Calculated properties

compound  system  theory  effective coordination number (ECN) of W  average bond length of W [angstrom]  effective coordination number (ECN) of O  average bond length of O [angstrom]
monoclinic (P21/c) Hf0.5Zr0.5O2 with Ba on 3.12% of the cation sites and W on 3.12% of the cation sites  stress-free, one quasi-random Hf15Zr15BaWO64 cell  r2SCAN+rVV10  6.3  1.975  3.3  2.129